First-principles data

| formula | space group | method | volumetric mass density [g/cc] |
|---|---|---|---|
| Tm4Nb2O11 | P-1 | DFT-PBE | 8.00 |
| monoclinic Bi₂CoHfO₆ | Pc | r²SCAN+U | 9.36 |